The zinc-yttrium pair (ZnAl–YAl) in wurtzite aluminium nitride (spin-1/2 center with charge 0, near-Cs symmetry) was studied in hybrid DFT (HSE06), where its total net spin on aluminum atoms equals 0.00 electrons, its total net spin on nitrogen atoms equals 0.94 electrons, its total net spin on yttrium atoms equals 0.03 electrons and its total net spin on zinc atoms equals 0.03 electrons. Osmium on the aluminum site (OsAl) in α-aluminium oxide (-2 charge state, S = 1/2, symmetry close to C1) was studied in hybrid DFT (HSE06) (remark: this charge is never the stable one), where its total net spin on aluminum atoms equals 0.03 electrons, its total net spin on oxygen atoms equals 0.27 electrons and its total net spin on osmium atoms equals 0.70 electrons.